Within r2SCAN, a Nb dopant on a Si site (Nb_Si) in orthorhombic Ba2SiO4 (1 in every 4 substituted) is found to have a total spin moment ms of the cell of 0.999 μ_B.

Within r2SCAN, a neutral Ni vacancy (site 3 of 5) in IrNi5 [Amm2] (36-atom cell) is found to have a mean outward NN displacement Δr around the defect of -0.024 Å and a displacement d_max of the most displaced host atom of 0.047 Å.

Within r2SCAN, Fe substituting for Al in LaPtNiAl [R3m] (1 in 8) is found to have a cell parameter a of 4.262 Å, a c-axis lattice parameter of 15.11 Å, a ⟨dNN⟩ (dopant site, 6-fold coordination) of 2.504 Å and a change in average atomic volume of -0.259 %.

Within PET-OMAD-S (machine-learned potential), the (010) monoclinic La6BiSe5 surface [C2/m] (t_film = 19.5 Å) is found to have a surface energy per unit area of 0.72 J/m^2.

Within HSE06, a Ca dopant on a Ba site (Ca_Ba) in orthorhombic BaSrSi [Pnma] (1 in every 8 substituted) is found to have a computed widest band gap in the vicinity of the Fermi level of 0.413 eV and a computed highest occupied to lowest unoccupied eigenvalue gap of 0.413 eV.

high-temperature tetragonal NbPO5 was studied in LDA, where its computed widest band gap in the vicinity of the Fermi level equals 3.199 eV and its computed highest occupied to lowest unoccupied eigenvalue gap equals 3.199 eV.

Within r2SCAN, rhombohedral KTiS2 [R-3m] is found to have a N(E) within ~0.4 eV of EF of 0.619 states/eV per atom.

Within PBEsol, TaNb6 [I4/mmm] is found to have a minimum optical phonon frequency ω_min at the Γ point (imaginary modes negative) of 27.69 cm^-1.